Relaxed structures from a DFT study of these cases:
- a regular Si-Si bond with added NH near the interface of Si4O5N2 on Si(001)
- a regular Si-Si bond near the interface of Si4O5N2 on Si(001)

They can include metastable forms and reference structures, such as a clean host or a free molecule. Learned potentials proposed many of the starting structures, and made any amorphous part.

A periodic cell (H7N23O54Si154, charge -2), relaxed in r2SCAN:
238
Lattice="11.5491 0 0 0 11.5491 0 -0.5436 -0.5228 28.8671" pbc="T T T"
O 10.92 7.253 0.165
O 0.384 11.334 0.25
Si 9.291 3.748 0.343
H 6.802 4.739 0.329
O 3.279 11.311 0.271
N 6.725 3.72 0.362
Si 10.289 11.394 0.492
Si 2.314 3.55 0.604
Si 4.915 11.242 0.612
O 5.131 6 0.734
Si 4.555 7.513 0.681
Si 9.466 7.415 1.003
Si 2.253 7.592 1.015
Si 5.196 3.393 1.1
Si 1.826 11.349 1.088
Si 9.506 1.77 1.745
O 5.545 8.108 1.823
Si 9.527 9.56 1.943
Si 1.736 5.515 1.979
Si 5.472 1.42 2.143
Si 9.235 5.421 2.102
Si 1.825 1.837 2.177
Si 5.292 5.332 2.296
Si 5.508 9.688 2.298
Si 1.788 9.434 2.369
Si 7.566 1.713 3.249
Si 11.319 1.862 3.343
Si 11.29 5.522 3.331
Si 7.6 9.654 3.386
Si 7.342 5.608 3.453
Si 11.307 9.45 3.503
Si 3.659 1.737 3.613
Si 3.452 5.642 3.617
Si 3.65 9.595 3.737
Si 7.455 3.639 4.746
Si 7.478 7.618 4.721
Si 7.573 -0.061 4.816
Si 11.328 3.697 4.815
Si 11.295 7.468 4.769
Si 11.337 11.456 4.757
Si 3.639 3.696 4.926
Si 3.615 7.582 4.94
Si 3.608 -0.076 5.054
Si 9.382 7.535 6.144
Si 1.629 -0.112 6.25
Si 9.463 -0.103 6.189
Si 1.681 3.68 6.23
Si 5.598 3.683 6.218
Si 9.383 3.697 6.153
Si 1.645 7.547 6.208
Si 5.603 7.564 6.189
Si 5.635 11.435 6.214
Si 9.398 5.625 7.532
Si 1.657 9.486 7.548
Si 9.424 9.485 7.507
Si 1.679 1.784 7.61
Si 5.59 1.774 7.59
Si 9.427 1.797 7.566
Si 1.701 5.625 7.572
Si 5.607 5.631 7.551
Si 5.588 9.493 7.55
Si 3.642 1.755 8.917
Si 7.507 1.765 8.938
Si 3.659 5.637 8.917
Si 7.506 5.634 8.94
Si 11.323 5.629 8.935
Si 3.616 9.494 8.873
Si 7.514 9.499 8.907
Si 11.319 9.498 8.926
Si 11.328 1.781 8.967
Si 3.631 -0.165 10.288
Si 7.499 -0.154 10.323
Si 11.343 -0.149 10.332
Si -0.193 3.699 10.307
Si 3.659 3.679 10.263
Si 7.499 3.687 10.276
Si 3.635 7.594 10.265
Si 7.512 7.587 10.277
Si 11.352 7.589 10.281
Si 9.414 3.646 11.622
Si 1.753 3.659 11.643
Si 5.575 3.689 11.626
Si 9.44 7.612 11.63
Si 5.566 7.661 11.606
Si 1.74 -0.165 11.694
Si 5.541 -0.158 11.662
Si 9.427 -0.149 11.696
Si 1.727 7.565 11.658
Si 9.466 5.619 12.846
Si 5.524 5.697 12.849
Si 5.545 1.762 13.017
Si 1.743 5.593 12.966
Si 1.737 1.758 13.071
Si 9.426 1.765 13.069
Si 1.789 9.466 13.081
Si 5.6 9.526 13.113
Si 9.429 9.496 13.085
Si 7.501 5.774 14.055
Si -0.224 5.445 14.258
Si 3.684 5.68 14.32
Si 7.462 1.73 14.394
Si -0.163 9.423 14.407
Si -0.195 1.714 14.454
Si 3.668 1.816 14.451
Si 3.697 9.46 14.537
Si 7.54 9.622 14.532
Si 7.317 3.862 15.305
Si -0.13 7.37 15.538
Si 7.515 7.544 15.605
Si -0.193 -0.234 15.821
Si 3.736 -0.1 15.829
Si -0.263 3.621 15.845
Si 3.608 3.811 15.759
Si 3.725 7.478 15.889
Si 7.623 -0.02 16.062
Si 9.07 3.862 16.752
Si 5.618 4.446 16.82
Si 9.482 7.091 16.774
Si 1.678 6.881 16.936
Si 1.744 0.17 17.037
Si 5.775 6.79 16.963
H 1.713 1.667 17.091
Si 1.7 4.382 17.069
Si 5.59 -0.046 17.314
N 9.29 5.432 17.423
Si 9.683 -0.031 17.487
O 8.313 2.771 17.808
O 1.368 7.854 18.247
O 5.38 10.111 18.235
O 6.037 3.948 18.375
N 9.785 7.635 18.426
N 5.666 1.334 18.453
O 6.289 6.968 18.53
O 9.491 10.247 18.493
O 10.243 1.123 18.561
Si 6.909 2.601 18.621
O 1.988 3.708 18.562
Si 9.72 6.006 18.946
Si 1.854 -0.062 19.37
Si 9.402 8.936 19.43
O 11.151 5.439 19.466
N 3.57 -0.111 19.64
O 3.426 8.663 19.586
Si 4.441 9.935 19.567
Si 1.816 8.372 19.699
Si 4.556 1.31 19.805
Si 7.158 7.052 19.892
N 1.058 1.481 19.975
Si 1.938 3.03 20.033
N 7.814 8.659 20.026
Si 10.88 1.321 20.053
O 7.414 2.321 20.131
N 8.513 5.917 20.136
N 1.199 9.986 20.089
N 3.498 2.516 20.587
O 1.38 7.093 20.695
O 7.574 -0.305 20.824
Si 0.471 5.692 20.817
O 10.38 9.022 20.785
O 5.425 9.698 20.834
O 10.612 -0.006 20.932
O 10.171 2.499 20.929
O 1.35 4.288 20.987
H 6.18 6.82 20.957
Si 7.031 9.739 21.076
Si 7.062 1.183 21.249
Si -0.098 10.193 21.201
N 5.383 1.148 21.366
Si 9.05 5.638 21.735
N 10.786 5.849 22.039
H 2.912 0.511 22.105
Si 3.891 1.6 22.084
O 8.646 4.154 22.246
Si 9.272 2.668 22.29
O 8.013 1.649 22.475
O 8.143 6.691 22.568
O 7.345 9.269 22.612
O 0.522 10.385 22.704
O 5.671 7.426 23.35
Si 7.263 7.81 23.314
O 10.184 2.449 23.602
O 3.963 2.036 23.658
H 1.347 4.716 23.708
Si 11.02 6.123 23.727
O 10.863 7.708 24.089
H 7.123 4.429 24.245
Si 0.998 10.898 24.194
N 0.916 5.399 24.316
O 3.244 8.082 24.309
O 2.504 -0.054 24.383
O 9.702 5.508 24.46
O 0.052 0.56 24.69
Si 4.724 7.502 24.659
Si 3.601 1.024 24.923
N 7.87 7.738 24.913
Si 10.459 1.662 24.986
N 7.151 4.976 25.094
N 0.896 9.478 25.14
O 4.63 6.009 25.33
Si 8.439 6.078 25.301
O 4.916 0.201 25.389
Si 10.933 8.73 25.358
O 9.802 9.881 25.427
Si 2.216 8.483 25.528
O 9.165 0.878 25.562
N 5.389 8.576 25.816
Si 1.426 5.505 25.972
Si 7.068 8.796 26.024
N 7.266 10.51 26.006
O 10.901 2.756 26.077
Si 5.78 5.134 26.096
O 3.102 1.932 26.162
O 1.846 7.05 26.186
Si 8.893 10.977 26.231
O 2.602 4.47 26.413
Si 5.899 -0.17 26.645
N 5.226 3.608 26.658
O 10.916 7.893 26.735
O 2.981 9.335 26.651
N 8.913 6.133 26.927
Si 3.532 3.262 27.029
N 0.068 5.234 27.005
Si 4.462 9.019 27.186
O 6.381 1.199 27.345
Si -0.292 3.596 27.408
O 6.341 5.948 27.407
Si 10.504 6.479 27.433
O 7.453 8.341 27.535
Si 6.464 2.783 27.604
O 8.04 3.203 27.654
O 9.212 10.984 27.815
Si 7.661 6.765 27.936
N 5.096 10.457 27.881
O 0.975 2.831 28.049
O 4.38 7.767 28.183
H 1.22 7.337 28.517
O 10.238 3.608 28.642
N 3.376 2.991 28.752

A periodic cell (H7N23O54Si154, charge +2), relaxed in HSE06:
238
Lattice="11.5491 0 0 0 11.5491 0 -0.5436 -0.5228 28.8671" pbc="T T T"
O 10.92 7.198 0.177
O 0.407 11.331 0.286
O 3.337 11.335 0.337
O 5.095 5.862 0.351
Si 9.334 3.798 0.541
Si 10.312 11.385 0.474
Si 2.073 3.516 0.627
Si 4.57 7.388 0.609
Si 4.981 11.238 0.558
N 6.092 3.113 0.729
Si 4.81 4.366 0.894
Si 9.467 7.427 0.978
Si 2.268 7.53 1.015
Si 1.859 11.323 1.093
H 6.888 3.487 1.247
O 5.599 7.966 1.729
Si 9.62 1.765 1.801
Si 5.687 1.613 1.856
Si 9.572 9.552 1.946
Si 1.583 5.515 2.003
Si 1.836 1.809 2.2
Si 9.198 5.497 2.201
Si 5.554 9.55 2.243
Si 1.827 9.394 2.351
Si 5.155 5.056 3.057
Si 7.654 1.689 3.258
Si 3.831 1.865 3.407
Si 11.383 1.863 3.418
Si 11.231 5.572 3.443
Si 7.624 9.596 3.369
Si 11.35 9.459 3.501
Si 7.388 5.563 3.679
Si 3.205 5.839 3.705
Si 3.708 9.57 3.687
Si 7.599 3.557 4.85
Si 11.313 7.527 4.826
Si 7.495 7.642 4.797
Si 7.603 11.441 4.798
Si 11.391 11.454 4.768
Si 3.747 -0.004 4.882
Si 3.811 3.712 4.871
Si 11.398 3.714 4.852
Si 3.601 7.687 5.066
Si 1.757 -0.038 6.148
Si 5.678 -0.102 6.188
Si 9.505 -0.106 6.179
Si 9.502 3.67 6.245
Si 1.781 3.768 6.204
Si 5.624 7.579 6.245
Si 9.408 7.555 6.198
Si 5.709 3.671 6.266
Si 1.635 7.636 6.291
Si 9.451 9.513 7.538
Si 1.781 1.825 7.56
Si 5.642 1.754 7.61
Si 9.493 1.761 7.606
Si 5.661 5.64 7.585
Si 9.441 5.634 7.572
Si 1.763 5.682 7.596
Si 5.607 9.528 7.568
Si 1.704 9.603 7.551
Si -0.128 1.794 8.949
Si 3.695 1.768 8.925
Si 11.373 5.644 8.947
Si 3.709 5.652 8.937
Si 3.644 9.531 8.884
Si 7.538 9.523 8.921
Si 11.364 9.561 8.926
Si 7.558 1.765 8.956
Si 7.552 5.642 8.972
Si -0.152 -0.117 10.345
Si 3.662 -0.144 10.3
Si 7.532 -0.141 10.343
Si -0.152 3.704 10.299
Si 3.696 3.69 10.268
Si 7.534 3.689 10.285
Si -0.144 7.626 10.262
Si 3.672 7.624 10.259
Si 7.542 7.608 10.283
Si 1.785 3.669 11.646
Si 5.608 3.695 11.634
Si 9.454 3.652 11.618
Si 9.484 7.633 11.617
Si 5.594 7.681 11.612
Si 1.78 -0.153 11.713
Si 5.57 -0.141 11.674
Si 9.467 -0.122 11.697
Si 1.762 7.579 11.66
Si 9.499 5.634 12.827
Si 5.545 5.71 12.841
Si 5.568 1.774 13.027
Si 1.766 5.602 12.963
Si 1.757 1.772 13.076
Si 9.45 1.783 13.072
Si 1.817 9.473 13.091
Si 5.623 9.538 13.117
Si 9.463 9.513 13.073
Si 7.528 5.786 14.024
Si -0.204 5.447 14.246
Si 3.705 5.683 14.306
Si -0.176 1.72 14.45
Si 7.484 1.736 14.387
Si 3.683 1.824 14.448
Si -0.142 9.427 14.4
Si 3.723 9.466 14.535
Si 7.565 9.639 14.512
Si 7.333 3.874 15.277
Si -0.119 7.37 15.526
Si 7.534 7.552 15.573
Si 3.619 3.821 15.745
Si -0.182 -0.232 15.808
Si 3.735 -0.094 15.821
Si -0.26 3.626 15.835
Si 3.742 7.475 15.871
Si 7.617 -0.005 16.058
Si 9.066 3.862 16.745
Si 5.631 4.45 16.795
Si 9.485 7.084 16.764
Si 5.789 6.8 16.938
Si 1.692 6.879 16.924
Si 1.746 0.187 17.024
H 1.727 1.687 17.015
Si 1.709 4.377 17.064
Si 5.571 -0.036 17.322
N 9.294 5.432 17.399
Si 9.675 -0.043 17.47
O 8.294 2.759 17.765
O 1.379 7.836 18.226
O 5.355 10.118 18.214
O 6.042 3.946 18.335
N 5.639 1.346 18.434
N 9.753 7.638 18.4
O 9.447 10.233 18.448
O 10.244 1.111 18.517
O 1.985 3.707 18.544
O 6.295 6.979 18.49
Si 6.899 2.592 18.603
Si 9.7 6.012 18.933
Si 1.844 -0.054 19.36
O 11.13 5.453 19.447
Si 9.372 8.938 19.413
N 3.556 -0.103 19.619
O 3.411 8.668 19.559
Si 4.42 9.939 19.554
Si 1.807 8.371 19.683
Si 4.533 1.321 19.799
N 1.044 1.485 19.94
Si 7.139 7.053 19.872
Si 10.87 1.313 20.019
Si 1.919 3.037 20.023
N 7.794 8.654 20.024
O 7.406 2.282 20.1
N 8.484 5.913 20.107
N 1.188 9.988 20.053
N 3.473 2.518 20.583
O 1.351 7.102 20.676
O 10.367 9.025 20.743
Si 0.445 5.702 20.8
O 5.397 9.692 20.816
O 7.542 -0.332 20.858
O 10.606 -0.013 20.892
O 10.146 2.48 20.885
H 6.143 6.815 20.921
O 1.321 4.296 20.961
Si 6.995 9.714 21.084
Si 7.036 1.166 21.238
Si -0.11 10.188 21.164
N 5.357 1.162 21.353
Si 9.014 5.613 21.702
N 10.743 5.855 22.014
H 2.894 0.51 22.104
Si 3.867 1.605 22.078
Si 9.248 2.641 22.244
O 8.637 4.128 22.207
O 7.981 1.644 22.456
O 8.095 6.634 22.558
O 7.264 9.202 22.616
O 0.503 10.37 22.672
Si 7.205 7.739 23.298
O 5.629 7.306 23.366
O 10.164 2.387 23.548
O 3.928 2.026 23.668
H 1.311 4.755 23.656
Si 10.941 6.104 23.702
O 10.776 7.671 24.118
Si 0.97 10.862 24.161
N 0.844 5.398 24.28
O 3.227 7.986 24.326
O 2.47 -0.077 24.381
H 7.056 4.314 24.365
O 9.64 5.458 24.448
O 0.019 0.509 24.686
Si 4.703 7.407 24.68
Si 3.563 0.998 24.906
Si 10.426 1.615 24.929
N 7.809 7.664 24.909
N 0.872 9.43 25.1
N 7.127 4.851 25.219
Si 8.39 6.02 25.304
O 4.891 0.198 25.386
O 4.625 5.934 25.414
Si 10.909 8.696 25.363
Si 2.187 8.439 25.505
O 9.778 9.84 25.465
O 9.146 0.851 25.568
N 5.364 8.526 25.811
Si 1.352 5.498 25.913
O 10.847 2.745 26.003
Si 7.044 8.754 26.007
N 7.253 10.476 25.999
O 3.081 1.882 26.194
Si 5.766 5.087 26.215
O 1.808 7.019 26.197
Si 8.878 10.952 26.228
O 2.497 4.413 26.314
Si 5.89 -0.204 26.599
O 2.943 9.316 26.622
O 10.914 7.883 26.764
N 5.106 3.617 26.933
N 8.899 6.121 26.927
Si 3.379 3.256 27.006
N 0.03 5.209 26.986
Si 4.422 8.995 27.145
O 6.382 1.16 27.342
Si -0.412 3.588 27.325
Si 10.485 6.465 27.425
O 6.336 5.969 27.459
O 7.447 8.34 27.532
N 5.084 10.425 27.84
O 9.2 10.991 27.83
Si 6.179 2.644 27.871
Si 7.667 6.772 27.923
O 0.705 2.735 28.124
O 4.293 7.795 28.2
O 7.58 3.301 28.28
O 10.009 3.697 28.464
H 1.227 7.241 28.516
N 3.093 3.14 28.754

A periodic cell (H7N23O54Si154, charge +2), relaxed in HSE06:
238
Lattice="11.5491 0 0 0 11.5491 0 -0.5436 -0.5228 28.8671" pbc="T T T"
O 10.953 7.222 0.157
O 0.415 11.341 0.304
Si 4.319 7.471 0.414
O 3.345 11.307 0.374
Si 10.321 11.408 0.493
Si 2.118 3.555 0.643
Si 9.372 3.826 0.563
Si 4.986 11.262 0.577
Si 4.849 4.613 0.69
N 6.063 3.208 0.77
Si 9.523 7.442 0.991
Si 2.097 7.631 0.976
Si 1.86 11.357 1.125
H 6.859 3.565 1.298
Si 9.613 1.781 1.809
O 5.386 7.582 1.763
Si 5.637 1.689 1.877
Si 1.731 5.561 2.03
Si 9.589 9.56 1.955
Si 1.831 1.845 2.21
Si 9.354 5.523 2.225
Si 5.532 9.422 2.254
Si 1.798 9.439 2.39
Si 5.439 5.934 2.565
Si 7.623 1.702 3.238
Si 3.801 1.899 3.444
Si 11.373 1.873 3.426
Si 7.625 9.511 3.356
Si 11.365 5.575 3.465
Si 11.335 9.471 3.544
Si 7.504 5.636 3.619
Si 3.456 5.713 3.698
Si 3.699 9.507 3.707
Si 7.558 11.42 4.746
Si 11.377 -0.081 4.785
Si 7.508 3.597 4.781
Si 11.345 7.522 4.849
Si 3.752 -0.02 4.858
Si 3.709 3.729 4.92
Si 11.383 3.71 4.875
Si 7.556 7.63 4.856
Si 3.611 7.608 5.055
Si 1.757 -0.066 6.145
Si 5.667 -0.11 6.183
Si 9.466 -0.112 6.155
Si 1.752 3.701 6.243
Si 5.644 3.688 6.236
Si 9.432 3.698 6.192
Si 5.631 7.571 6.248
Si 9.454 7.56 6.24
Si 1.659 7.595 6.303
Si 9.459 9.527 7.549
Si 1.717 9.575 7.546
Si 1.751 1.781 7.586
Si 5.627 1.766 7.586
Si 9.446 1.776 7.565
Si 1.745 5.638 7.609
Si 5.652 5.632 7.588
Si 9.43 5.623 7.581
Si 5.613 9.521 7.566
Si 3.686 1.756 8.921
Si 7.535 1.765 8.944
Si 11.378 1.768 8.935
Si 3.698 5.641 8.94
Si 3.65 9.523 8.886
Si 7.538 9.521 8.924
Si 11.373 9.557 8.927
Si 7.54 5.638 8.976
Si 11.363 5.629 8.957
Si 3.662 -0.15 10.302
Si -0.17 -0.125 10.348
Si 7.523 -0.14 10.338
Si -0.167 3.681 10.293
Si 3.689 3.677 10.268
Si 7.524 3.683 10.285
Si -0.158 7.617 10.261
Si 3.664 7.614 10.26
Si 7.534 7.604 10.285
Si 9.444 3.642 11.618
Si 1.775 3.655 11.641
Si 5.601 3.687 11.636
Si 9.474 7.629 11.621
Si 5.586 7.675 11.614
Si 1.771 -0.154 11.708
Si 5.566 -0.147 11.677
Si 9.454 -0.133 11.701
Si 1.752 7.573 11.658
Si 9.491 5.625 12.825
Si 5.539 5.703 12.841
Si 5.564 1.768 13.029
Si 1.757 5.594 12.957
Si 1.752 1.766 13.078
Si 9.442 1.775 13.073
Si 1.807 9.47 13.087
Si 5.617 9.532 13.119
Si 9.451 9.506 13.079
Si 7.521 5.781 14.027
Si -0.212 5.443 14.244
Si 3.697 5.676 14.303
Si 7.479 1.73 14.392
Si 3.679 1.819 14.45
Si -0.15 9.424 14.401
Si -0.182 1.715 14.451
Si 3.715 9.462 14.533
Si 7.557 9.632 14.519
Si 7.329 3.87 15.281
Si -0.126 7.365 15.527
Si 7.529 7.546 15.579
Si 3.614 3.817 15.746
Si -0.186 -0.235 15.811
Si 3.733 -0.098 15.822
Si -0.266 3.623 15.834
Si 3.738 7.47 15.867
Si 7.614 -0.01 16.063
Si 9.062 3.86 16.748
Si 5.626 4.448 16.798
Si 9.48 7.081 16.769
Si 5.783 6.797 16.944
Si 1.688 6.875 16.921
Si 1.745 0.188 17.022
H 1.725 1.688 17.013
Si 1.704 4.374 17.061
Si 5.57 -0.04 17.324
N 9.285 5.429 17.407
Si 9.673 -0.046 17.474
O 8.293 2.756 17.769
O 1.381 7.833 18.224
O 5.353 10.116 18.22
O 6.038 3.943 18.339
N 5.639 1.343 18.437
N 9.748 7.635 18.407
O 10.241 1.105 18.526
O 1.979 3.71 18.544
O 6.287 6.98 18.499
O 9.447 10.231 18.455
Si 6.897 2.591 18.606
Si 9.691 6.01 18.94
Si 1.843 -0.052 19.357
Si 9.373 8.937 19.419
O 11.122 5.449 19.452
N 3.554 -0.102 19.625
O 3.41 8.667 19.566
Si 4.418 9.94 19.56
Si 1.806 8.37 19.68
Si 4.533 1.32 19.8
N 1.044 1.487 19.941
Si 7.133 7.057 19.879
Si 10.87 1.312 20.025
Si 1.916 3.039 20.021
N 7.794 8.656 20.032
N 1.186 9.988 20.046
O 7.402 2.288 20.105
N 8.477 5.916 20.119
N 3.472 2.523 20.578
O 1.347 7.102 20.675
Si 0.441 5.702 20.8
O 10.369 9.027 20.75
O 5.396 9.694 20.823
O 7.541 -0.326 20.863
O 10.613 -0.01 20.908
O 10.143 2.481 20.887
H 6.141 6.824 20.933
O 1.319 4.298 20.963
Si 6.995 9.72 21.088
Si 7.035 1.172 21.243
Si -0.102 10.188 21.166
N 5.355 1.166 21.356
Si 9.012 5.617 21.711
N 10.741 5.859 22.017
H 2.885 0.527 22.107
Si 3.864 1.617 22.074
Si 9.251 2.644 22.249
O 8.642 4.133 22.223
O 7.983 1.649 22.462
O 8.097 6.637 22.579
O 7.266 9.211 22.623
O 0.535 10.363 22.667
Si 7.214 7.753 23.313
O 5.64 7.316 23.4
O 10.177 2.39 23.547
H 1.342 4.831 23.639
O 3.928 2.043 23.663
Si 10.944 6.132 23.698
O 10.768 7.708 24.08
Si 1.008 10.86 24.153
N 0.855 5.443 24.279
O 3.249 8.007 24.349
O 2.514 -0.091 24.392
H 7.029 4.356 24.4
O 9.654 5.488 24.469
O 0.056 0.511 24.664
Si 4.723 7.436 24.716
Si 3.592 1.01 24.902
Si 10.471 1.622 24.922
N 7.818 7.693 24.926
N 0.893 9.43 25.098
N 7.126 4.886 25.257
Si 8.398 6.046 25.319
Si 10.919 8.71 25.34
O 4.949 0.253 25.379
O 4.642 5.981 25.481
Si 2.199 8.439 25.524
O 9.798 9.859 25.469
O 9.194 0.872 25.585
N 5.38 8.576 25.834
Si 1.371 5.502 25.911
O 10.927 2.746 25.986
Si 7.067 8.79 26.027
N 7.282 10.512 26.022
O 3.105 1.875 26.198
O 1.857 7.013 26.228
Si 8.912 10.975 26.242
O 2.5 4.389 26.276
Si 5.777 5.118 26.272
Si 5.937 -0.129 26.609
O 10.934 7.873 26.723
O 2.942 9.321 26.651
N 8.906 6.14 26.941
Si 3.379 3.252 27.011
N 5.118 3.636 26.974
N 0.048 5.213 26.981
Si 4.446 9.115 27.139
Si -0.375 3.586 27.321
O 6.453 1.218 27.364
Si 10.503 6.468 27.409
O 6.352 5.978 27.538
O 7.464 8.36 27.55
N 5.082 10.542 27.839
O 9.225 11.001 27.842
Si 6.198 2.682 27.925
Si 7.693 6.795 27.953
O 0.74 2.759 28.144
O 7.574 3.376 28.35
O 10.01 3.669 28.419
O 4.426 8.053 28.351
H 1.078 7.39 28.483
O 4.098 5.478 28.694
N 3.131 3.122 28.758

A periodic cell (H7N23O54Si154, charge +1, net moment 1 μB), relaxed in HSE06:
238
Lattice="11.5491 0 0 0 11.5491 0 -0.5436 -0.5228 28.8671" pbc="T T T"
O 5.028 5.908 0.226
O 10.945 7.234 0.166
O 0.407 11.342 0.295
O 3.333 11.34 0.335
Si 9.354 3.813 0.542
Si 10.313 11.394 0.492
Si 2.108 3.538 0.641
Si 4.556 7.423 0.591
Si 4.979 11.274 0.568
N 6.107 3.119 0.698
Si 4.85 4.43 0.861
Si 9.499 7.435 0.988
Si 2.266 7.545 1.026
Si 1.861 11.337 1.107
H 6.904 3.476 1.225
O 5.601 7.981 1.705
Si 9.605 1.775 1.81
Si 5.653 1.665 1.874
Si 1.68 5.524 2.039
Si 9.577 9.559 1.962
Si 1.835 1.822 2.21
Si 9.286 5.503 2.209
Si 5.555 9.561 2.235
Si 1.83 9.405 2.361
Si 5.293 4.906 3.039
Si 7.628 1.722 3.264
Si 11.373 1.864 3.424
Si 7.62 9.605 3.373
Si 3.805 1.912 3.452
Si 11.306 5.552 3.454
Si 11.355 9.454 3.515
Si 7.442 5.596 3.613
Si 3.319 5.719 3.747
Si 3.715 9.57 3.693
Si 7.555 3.604 4.833
Si 11.329 7.51 4.83
Si 7.507 7.64 4.787
Si 7.585 11.458 4.793
Si 11.38 11.45 4.776
Si 3.727 0.004 4.882
Si 11.369 3.695 4.885
Si 3.655 3.723 4.96
Si 3.622 7.645 5.017
Si 1.742 -0.067 6.164
Si 5.659 -0.099 6.189
Si 9.486 -0.111 6.18
Si 5.637 3.681 6.232
Si 9.453 3.66 6.244
Si 9.413 7.545 6.193
Si 5.625 7.571 6.231
Si 1.709 3.664 6.291
Si 1.663 7.588 6.271
Si 9.445 9.501 7.535
Si 1.701 9.557 7.54
Si 1.716 1.755 7.628
Si 5.616 1.768 7.597
Si 9.467 1.752 7.612
Si 1.736 5.637 7.6
Si 5.643 5.63 7.577
Si 9.427 5.623 7.572
Si 5.603 9.518 7.556
Si 3.674 1.749 8.93
Si 3.69 5.636 8.931
Si 3.638 9.514 8.878
Si 7.527 9.512 8.916
Si 11.358 9.537 8.922
Si 11.37 1.745 8.992
Si 7.528 1.755 8.952
Si 7.532 5.634 8.966
Si 11.356 5.634 8.954
Si 3.652 -0.163 10.302
Si 7.513 -0.153 10.34
Si -0.172 3.686 10.302
Si 3.68 3.675 10.266
Si 7.518 3.68 10.282
Si -0.166 7.61 10.269
Si 3.656 7.607 10.255
Si 7.526 7.596 10.28
Si -0.183 -0.159 10.369
Si 9.435 3.641 11.621
Si 1.77 3.655 11.645
Si 5.594 3.682 11.632
Si 9.463 7.622 11.622
Si 5.578 7.668 11.61
Si 1.766 -0.171 11.715
Si 5.556 -0.159 11.677
Si 9.439 -0.149 11.71
Si 1.747 7.567 11.66
Si 9.481 5.621 12.83
Si 5.531 5.697 12.84
Si 5.557 1.761 13.025
Si 1.753 5.59 12.962
Si 1.745 1.758 13.074
Si 9.435 1.768 13.071
Si 1.804 9.459 13.094
Si 5.609 9.522 13.12
Si 9.439 9.493 13.087
Si 7.512 5.775 14.029
Si -0.218 5.439 14.245
Si 3.693 5.671 14.306
Si -0.189 1.709 14.448
Si 7.471 1.725 14.389
Si 3.671 1.811 14.446
Si -0.157 9.416 14.402
Si 3.71 9.452 14.538
Si 7.546 9.622 14.523
Si 7.321 3.863 15.281
Si -0.131 7.359 15.529
Si 7.52 7.538 15.583
Si 3.608 3.809 15.745
Si -0.192 -0.241 15.809
Si 3.727 -0.105 15.821
Si -0.272 3.616 15.832
Si 3.734 7.462 15.873
Si 7.608 -0.016 16.061
Si 9.057 3.855 16.745
Si 5.619 4.439 16.798
Si 9.475 7.074 16.767
Si 5.778 6.787 16.947
Si 1.683 6.868 16.923
Si 1.739 0.181 17.022
H 1.719 1.68 17.016
Si 1.698 4.367 17.06
Si 5.564 -0.045 17.322
N 9.285 5.423 17.406
Si 9.668 -0.049 17.471
O 8.287 2.752 17.768
O 1.377 7.827 18.227
O 5.35 10.111 18.219
O 6.031 3.937 18.341
N 5.633 1.337 18.436
N 9.748 7.63 18.405
O 10.236 1.105 18.521
O 1.975 3.701 18.543
O 6.284 6.968 18.501
O 9.446 10.227 18.454
Si 6.891 2.585 18.604
Si 9.694 6.005 18.938
Si 1.839 -0.059 19.357
Si 9.37 8.931 19.416
O 11.125 5.447 19.45
N 3.55 -0.109 19.624
O 3.407 8.662 19.566
Si 4.416 9.934 19.56
Si 1.803 8.365 19.682
Si 4.529 1.314 19.8
N 1.039 1.48 19.941
Si 7.135 7.047 19.88
Si 10.864 1.308 20.021
Si 1.913 3.031 20.021
N 7.79 8.65 20.026
N 1.182 9.982 20.048
O 7.4 2.281 20.101
N 8.481 5.909 20.115
N 3.469 2.515 20.578
O 1.349 7.096 20.677
O 10.366 9.02 20.747
Si 0.441 5.697 20.802
O 5.395 9.689 20.821
O 7.538 -0.332 20.855
O 10.599 -0.019 20.891
O 10.142 2.475 20.89
H 6.142 6.813 20.931
O 1.318 4.291 20.961
Si 6.995 9.713 21.087
Si 7.032 1.165 21.239
Si -0.111 10.185 21.165
N 5.353 1.16 21.352
Si 9.015 5.614 21.711
N 10.745 5.854 22.017
H 2.889 0.517 22.102
Si 3.864 1.609 22.077
O 8.636 4.128 22.213
Si 9.247 2.641 22.251
O 7.978 1.643 22.457
O 8.099 6.643 22.56
O 7.274 9.209 22.617
O 0.517 10.378 22.663
Si 7.214 7.749 23.309
O 5.638 7.321 23.372
O 10.162 2.392 23.554
O 3.928 2.037 23.662
H 1.324 4.782 23.657
Si 10.949 6.119 23.704
O 10.776 7.691 24.096
Si 0.984 10.871 24.156
N 0.856 5.424 24.281
O 3.241 7.999 24.321
O 2.482 -0.066 24.376
H 7.071 4.327 24.37
O 9.648 5.473 24.449
O 0.031 0.517 24.671
Si 4.716 7.425 24.691
Si 3.574 1.011 24.909
Si 10.444 1.625 24.937
N 7.82 7.678 24.915
N 0.881 9.436 25.084
N 7.137 4.868 25.221
Si 8.401 6.032 25.315
Si 10.917 8.709 25.35
O 4.909 0.215 25.373
O 4.639 5.952 25.418
Si 2.2 8.454 25.5
O 9.791 9.856 25.462
O 9.169 0.863 25.585
N 5.374 8.55 25.815
Si 1.371 5.513 25.917
O 10.89 2.754 25.997
Si 7.054 8.768 26.018
N 7.268 10.488 25.998
O 3.093 1.894 26.192
Si 5.777 5.1 26.222
O 1.832 7.034 26.197
Si 8.891 10.961 26.24
O 2.512 4.42 26.302
Si 5.907 -0.18 26.595
O 2.953 9.359 26.594
O 10.931 7.887 26.74
N 5.124 3.624 26.92
N 8.915 6.135 26.932
Si 3.393 3.267 27.014
N 0.046 5.221 26.981
Si 4.424 9.042 27.142
O 6.431 1.186 27.303
Si -0.381 3.596 27.328
Si 10.504 6.477 27.423
O 6.357 5.99 27.454
O 7.465 8.352 27.538
N 5.086 10.471 27.836
O 9.209 10.989 27.838
Si 6.202 2.657 27.864
Si 7.686 6.783 27.937
O 0.741 2.758 28.128
O 4.281 7.854 28.197
O 7.596 3.332 28.277
O 10.024 3.687 28.444
H 1.23 7.259 28.526
N 3.124 3.145 28.753
